r2SCAN run on BaSiSe3 (space group C2/m, #12), gallium on the silicon site, 1 in 8 finished: lattice constant a = 11.37 Å, lattice constant b = 9.567 Å, lattice constant c = 5.340 Å, mean distance from the doped site to its 4 nearest neighbours = 2.391 Å, change in volume per atom = -0.463 %